PBEsol+D3(BJ) predicts that ordered Mg0.125Zn0.875O (Fm-3m, No. 225) has a calculated band gap of 1.4 eV. PBE predicts that AlIn7Ga4As12 (P1) has a calculated band gap of 0.0 eV. rev-vdW-DF2 predicts that Sn6Ge2SSe5Te2 (Pm, No. 6) has a calculated band gap of 0.6 eV. PBEsol predicts that PdCuSn2(010) (Pnnm, No. 58) (slab thickness = 3.5 Å) has a calculated band gap of 0.0 eV. PBEsol predicts that PbSnSSe(11-20) (R3m, No. 160) (slab thickness = 6.3 Å) has a calculated band gap of 0.3 eV. Experimentally, CdSe0.4Te0.6 (alloy) has a band gap of 1.32 eV (minimum of gap versus composition). PBEsol+D3 predicts that ordered CdSe0.4Te0.6 (I-4m2, No. 119) has a calculated band gap of 0.6 eV. When bulk TiO2 (anatase, I41/amd) is measured, the band gap is 3.2 eV (bulk value). HSE06 predicts that the (110) surface of anatase TiO2 (I41/amd) (8.0 Å film) has a calculated band gap of 4.1 eV. rev-vdW-DF2 gives a slab model of the (010) surface of YScInN3 (roughly 7 angstroms thick, using the ordered phase's crystallographic axes, outermost yttrium atoms replaced by gallium) a calculated band gap of 0.3 eV. Experiment gives bulk NbB2 (AlB2 type, P6/mmm) a band gap of 0 eV (a metal, no gap). PBEsol gives the (10-11) surface of AlB2-type NbB2 (P6/mmm) (16.6 Å film) a calculated band gap of 0.0 eV. LDA gives CsKSiF6 (F-43m, No. 216) a calculated band gap of 7.3 eV. PBEsol+D3(BJ) gives a sheet of In3GaSe3S (Pm) (1 layer) a calculated band gap of 1.6 eV. r²SCANh gives SrCaBa2Zr4O12 (I4/mmm, No. 139) a calculated band gap of 4.6 eV.